{"formula": "Nd2Ti2O7", "sg": "Fd-3m", "xc": "r2SCAN meta-GGA", "remark": "4f moments left out", "net spin moment [μ_B/atom]": 0.00}
{"formula": "Mg2RuH6(111) slab", "sg": "Fm-3m", "xc": "r²SCAN+rVV10", "ionization energy [eV]": 5.61}
{"formula": "Au2Hf3Zr4N6", "sg": "I4mm", "xc": "r2SCAN meta-GGA", "formation energy from the elements [eV per atom]": -1.51}
{"formula": "InSn2Bi", "sg": "I-42d", "case": "face: (0 0 1)", "xc": "a learned potential, on slabs that it relaxed and DFT didn't", "mean surface energy γ of the equilibrium morphology (slabs relaxed by ML force field, not by DFT) [J m⁻²]": 0.50, "relative area of the predominant {hkl} family on the equilibrium crystal shape (ECS), from MLIP-optimized slabs without DFT reoptimization [%]": 52, "Wulff shape flatness (MLIP-relaxed slabs, no DFT relaxation)": 1.01, "Wulff shape elongation (MLIP-relaxed slabs, no DFT relaxation)": 1, "Wulff particle sphericity Ψ (surface slabs relaxed by a machine-learning force field, not DFT)": 0.96, "area fraction of {001} facets in the Wulff shape (MLIP-relaxed slabs, no DFT relaxation) [%]": 8}
{"formula": "Rh15B16IO48", "sg": "P-1", "xc": "B3LYP", "formation energy from the elements [eV per atom]": -1.77}
{"formula": "Sc2CuAl3(11-20) slab", "sg": "R-3m", "xc": "r2SCAN meta-GGA", "surface energy per unit area [J m⁻²]": 1.64}
{"formula": "Rb2S2", "sg": "P-62m", "xc": "r²SCAN+rVV10", "remark": "with most of the surface rearranged", "area-weighted mean surface energy from the Wulff construction [J m⁻²]": 0.31, "area fraction of the dominant facet family in the Wulff shape [%]": 49, "degree of flatness of the equilibrium particle shape": 1, "degree of elongation of the equilibrium particle shape": 1.02, "ECS sphericity": 0.94, "5 nm particle formation energy [eV per atom]": -1.019}
{"formula": "Be3GePN5", "sg": "C2", "xc": "HSE06 hybrid DFT", "calculated smallest direct gap [eV]": 4.60, "calculated Eg^SOC [eV]": 4.59}
{"formula": "clinopyroxene CaZnGe2O6", "xc": "r2SCAN meta-GGA", "G-modulus [GPa]": 50, "elastic modulus (E) [GPa]": 130}
{"formula": "BaY2Hf4Se12", "sg": "C2/m", "xc": "r²SCAN+rVV10", "calculated smallest direct gap [eV]": 2.03}
{"formula": "Na3NbO4", "sg": "C2/m", "xc": "r2SCAN meta-GGA", "bulk modulus B [GPa]": 75}
{"formula": "ordered In2Se2.5S0.5", "sg": "I-4m2", "xc": "r²SCAN+rVV10", "formation energy from the elements [eV per atom]": -0.69}